compound & case & method & remark & ionic polarization from formal charges [μC/cm²] \\
\hline
perovskite BaTiO3 with 6 Hf for Ti in 8 formula units & one quasi-random cell, stress-free, space group P4mm, pseudocubic axes a ≤ b ≤ c & PBEsol & not checked against measurements; the cell is polar, so this may be a frozen ferroelectric's response; its symmetry isn't settled; includes local shifts around the defects & 7.8 \\
perovskite-phase SrTiO3 with 1 scandium and 1 niobium co-substituted for titanium in every 8 formula units & lowest arrangement found, stress-free, space group P1, pseudocubic axes a ≤ b ≤ c & PBEsol & not checked against measurements; functionals give different space groups; the cell is polar, so this may be a frozen ferroelectric's response; omits the quantum motion that keeps real SrTiO3 non-polar; includes local shifts around the defects & 13.6 \\
perovskite SrTiO3:Zr (1 Zr_Ti per 4 f.u.) & (001) film at -3% biaxial strain, space group P4, pseudocubic axes a ≤ b & r2SCAN+rVV10 & not checked against measurements; for one orientation of the dopants; the cell is polar, so this may be a frozen ferroelectric's response; omits the quantum motion that keeps real SrTiO3 non-polar; includes local shifts around the defects & 14.0 \\
perovskite-phase CaTiO3 with 1 scandium and 1 niobium co-substituted for titanium in every 8 formula units & lowest arrangement found, stress-free, space group P1, pseudocubic axes a ≤ b ≤ c & PBEsol & not checked against measurements; the cell is polar, so this may be a frozen ferroelectric's response; includes local shifts around the defects & 7.0 \\
rutile TiO2 with 2 Y for Ti and 2 interstitial Li in 8 formula units & lowest arrangement found, stress-free, space group C2, the ideal rutile cell's axes a ≤ b & LDA & not checked against measurements; functionals disagree on how polar it is; the cell is polar, so this may be a frozen ferroelectric's response; undoped rutile TiO2 comes out much too soft; includes local shifts around the defects & 9.8 \\
perovskite SrTiO3 with 1 La for Sr and 1 Al for Ti in 4 formula units & lowest arrangement found, (110) film clamped to the lattice of SrRuO3, space group P1, pseudocubic axes a ≤ b & r2SCAN+rVV10 & not checked against measurements; functionals disagree on how polar it is; for one orientation of the dopants; the cell is polar, so this may be a frozen ferroelectric's response; its symmetry isn't settled; omits the quantum motion that keeps real SrTiO3 non-polar; includes local shifts around the defects & 1.4 \\
perovskite SrTiO3:Zr (1 Zr_Ti per 4 f.u.) & (110) film clamped to the lattice of SrRuO3, space group P1, pseudocubic axes a ≤ b & PBEsol & not checked against measurements; for one orientation of the dopants; the cell is polar, so this may be a frozen ferroelectric's response; omits the quantum motion that keeps real SrTiO3 non-polar; includes local shifts around the defects & 13.6 \\
rutile-type TiO2 & (110) film strained 50% of the way to the lattice of RuO2, space group Cmm2, the ideal rutile cell's axes a ≤ b & r2SCAN+rVV10 & not checked against measurements; functionals disagree on how polar it is; the cell is polar, so this may be a frozen ferroelectric's response; undoped rutile TiO2 comes out much too soft & 12.8 \\
anatase polymorph of TiO2 with substitution of 1 Ti by In and 1 O by Cl in every 8 formula units & lowest arrangement found, stress-free, space group P1, the ideal anatase cell's axes a ≤ b & LDA & not checked against measurements; functionals give different forms of the anatase cell; functionals disagree on how polar it is; the cell is polar, so this may be a frozen ferroelectric's response; one mode may be slightly unstable; includes local shifts around the defects & 8.8 \\
rutile cell of 8 TiO2 formula units in which hafnium replaces 4 of the titanium atoms & one quasi-random cell, stress-free, space group Cm, the ideal rutile cell's axes a ≤ b & LDA & not checked against measurements; the cell is polar, so this may be a frozen ferroelectric's response; undoped rutile TiO2 comes out much too soft; includes local shifts around the defects & 8.2 \\
RP-phase Sr3Ti2O7 co-doped with 2 K at the Sr site and 2 Ta at the Ti site per 2 f.u. & lowest arrangement found, stress-free, space group C2, the ideal Ruddlesden-Popper cell's axes a ≤ b & PBEsol & not checked against measurements; the cell is polar, so this may be a frozen ferroelectric's response; includes local shifts around the defects & 12.0 \\
rutile cell of 8 TiO2 formula units in which germanium replaces 1 of the titanium atoms & (110) film at +2% biaxial strain, space group Cm, the ideal rutile cell's axes a ≤ b & PBEsol & not checked against measurements; functionals disagree on whether it's polar; for one orientation of the dopants; the soft mode is very sensitive to the pseudopotentials; the cell is polar, so this may be a frozen ferroelectric's response; undoped rutile TiO2 comes out much too soft; includes local shifts around the defects & 9.5 \\
rutile TiO2 with 2 B for Ti and 1 O vacancy in 16 formula units & lowest arrangement found, stress-free, space group P1, the ideal rutile cell's axes a ≤ b & PBEsol & not checked against measurements; the cell is polar, so this may be a frozen ferroelectric's response; undoped rutile TiO2 comes out much too soft; includes local shifts around the defects & 27.1 \\
perovskite BaZrO3:Ca (1 Ca_Ba per 8 f.u.) & stress-free, space group Pm, pseudocubic axes a ≤ b ≤ c & LDA & not checked against measurements; the cell is polar, so this may be a frozen ferroelectric's response; includes local shifts around the defects & 10.0 \\
TiO2 in the rutile structure with Be on 1 of the Ti sites and H on 2 of the interstitial sites in 8 formula units & lowest arrangement found, stress-free, space group P1, the ideal rutile cell's axes a ≤ b & r2SCAN+rVV10 & not checked against measurements; the rutile cell is partly reconstructed; the cell is polar, so this may be a frozen ferroelectric's response; undoped rutile TiO2 comes out much too soft; includes local shifts around the defects & 16.4 \\
Ruddlesden-Popper Sr3Ti2O7 with Ti-site Zr substitution (x = 1/2 per formula unit) & stress-free, space group C2, the ideal Ruddlesden-Popper cell's axes a ≤ b & r2SCAN+rVV10 & not checked against measurements; the cell is polar, so this may be a frozen ferroelectric's response; includes local shifts around the defects & 1.4 \\